DFT results

Calculations on Ia-3 In$_2$O$_3$ with 4.8×10²⁰ Ta atoms/cm³ occupying 1.56% of the In positions (periodically repeated neutral dopants, site with 6 O neighbors and point symmetry 2, r2SCAN lattice constants of the pristine host, no SOC) with r²SCAN (remark: not checked against measurements; another form is close in energy, and other methods may prefer it) yield an avg. energy of the Ta d level in the CB (vs. VBM) of 4.26 eV, an E$_{bottom}$(Ta d level in CB) − E$_V$ of 3.89 eV, an E$_{max}$(Ta d level in CB) − E$_v$ of 4.98 eV, a filling factor of the Ta d level inside the conduction band (CB) of 0.0 % and a Ta weight (Ta d level in CB) of 46 %.